{"compound": "C16H11N3", "space_group": "P-1", "system": "under an applied pressure of 2 GPa", "method": "LDA", "remark": "doubtful", "CBM effective mass [m_e]": 4.75}
{"compound": "fergusonite yttrium orthoniobate", "method": "HISS", "CBM effective mass [m_e]": 1.27}
{"compound": "C10H24Cu2N4O8", "space_group": "P-1", "system": "under an applied pressure of 2 GPa", "method": "HSE06+D3(BJ)", "remark": "not the ground state; doubtful", "CBM effective mass [m_e]": 4.90}
{"compound": "CsScH2P2O8", "space_group": "P2_1/c", "system": "uniaxially strained by +4.5% along [100], zero transverse strain", "method": "HSE06", "CBM effective mass [m_e]": 1.10}
{"compound": "C10H4Cl2N2S", "space_group": "P-1", "method": "rVV10", "remark": "doubtful", "CBM effective mass [m_e]": 2.38}
{"compound": "C6H2F4O2", "space_group": "P2_1/c", "system": "under an applied pressure of 1 GPa", "method": "mBEEF", "CBM effective mass [m_e]": 0.62}
{"compound": "Na2MgI4", "space_group": "Cmmm", "method": "r²SCAN", "remark": "doubtful", "CBM effective mass [m_e]": 0.35}
{"compound": "Ca2MgO2I2", "space_group": "C2/m", "method": "PBEsol", "CBM effective mass [m_e]": 0.31}
{"compound": "CaMgPb2P4", "space_group": "I-4", "method": "LDA", "CBM effective mass [m_e]": 0.10}
{"compound": "GeH3BrClF", "space_group": "Pnma", "method": "r2SCAN+D3(BJ)", "remark": "doubtful: the result may have an error that comes from the set-up or the analysis", "CBM effective mass [m_e]": 2.71}
{"compound": "C3F5AuClN", "space_group": "P2_1/m", "method": "optB88-vdW", "remark": "doubtful", "CBM effective mass [m_e]": 2.31}
{"compound": "ScBr2I", "space_group": "C2/m", "method": "rev-vdW-DF2", "CBM effective mass [m_e]": 1.17}
{"compound": "methyl cyanide (C2H3N)", "space_group": "P2_1/c", "method": "r2SCAN+D3(BJ)", "CBM effective mass [m_e]": 2.07}
{"compound": "tetragonal scheelite bismuth orthovanadate", "space_group": "I4_1/a", "system": "under biaxial strain of -0.8% in the (001) plane", "method": "PBEsol", "CBM effective mass [m_e]": 1.02}
{"compound": "SrYAuS3", "space_group": "Cmcm", "method": "PBEsol", "remark": "doubtful", "CBM effective mass [m_e]": 0.27}
{"compound": "C10H6Tl2F4N4", "space_group": "C2/m", "system": "at 2 GPa", "method": "PBEsol+D3(BJ)", "CBM effective mass [m_e]": 1.72}
{"compound": "Ca2AlTaO6", "space_group": "Fm-3m", "method": "HLE17", "CBM effective mass [m_e]": 0.98}
{"compound": "4H-ZnS", "space_group": "P63mc", "method": "r²SCAN", "CBM effective mass [m_e]": 0.19, "experiment": "ZnS (hexagonal (C6v)): electron mass = 0.28 m_e (single crystal)"}
{"compound": "C2H6Hg", "space_group": "P2_1/c", "method": "optB86b-vdW", "CBM effective mass [m_e]": 0.87}
{"compound": "CdI2-type silicon(IV) sulfide", "method": "rMS-RPBEl", "CBM effective mass [m_e]": 0.39}
{"compound": "Be2Cd3S4Te", "space_group": "R3m", "method": "PBEsol", "CBM effective mass [m_e]": 0.18}
{"compound": "Cs2Li2ZrSe4", "space_group": "C222", "method": "PBEsol", "CBM effective mass [m_e]": 0.99}
{"compound": "Pb2MoWO8", "space_group": "I-4", "method": "AM05", "CBM effective mass [m_e]": 1.03}
{"compound": "C24H16F4I2N2", "space_group": "P-1", "system": "+2.4% uniaxial strain along [010]", "method": "vdW-DF-cx", "remark": "doubtful", "CBM effective mass [m_e]": 6.55}
{"compound": "Hf2TeSH2Br2", "space_group": "Pm", "method": "MGGAC", "remark": "doubtful", "CBM effective mass [m_e]": 0.80}
{"compound": "trigonal elemental selenium", "space_group": "P3_121", "system": "shear strain of +4.5% between the [11-20] and [0001] directions", "method": "r2SCAN+D3(BJ)", "remark": "doubtful: it relaxed to a cell whose proportions differ from the given one's by over 8%", "CBM effective mass [m_e]": 0.22}
{"compound": "K4Te3Se", "space_group": "Pm", "method": "TASK", "remark": "doubtful", "CBM effective mass [m_e]": 1.42}
{"compound": "CB4Cl6O", "space_group": "R3m", "system": "shear strain of +3% between the [11-20] and [0001] directions", "method": "LDA", "remark": "doubtful: the result may have an error that comes from the set-up or the analysis", "CBM effective mass [m_e]": 1.91}
{"compound": "carbon diselenide (CSe2)", "space_group": "P4_2/mnm", "method": "rVV10", "remark": "doubtful", "CBM effective mass [m_e]": 0.79}
{"compound": "CH3SiNO", "space_group": "Pnma", "system": "at the lattice parameters of CH3GeNO", "method": "r2SCAN+D3(BJ)", "CBM effective mass [m_e]": 1.05}
{"compound": "cubic BZO", "system": "under biaxial strain of -3% in the (110) plane", "method": "r²SCAN", "CBM effective mass [m_e]": 0.49}
{"compound": "Ga5Al3Te3Se5", "space_group": "P3m1", "system": "under an applied pressure of 0.5 GPa", "method": "GLLB-SC", "remark": "doubtful", "CBM effective mass [m_e]": 0.21}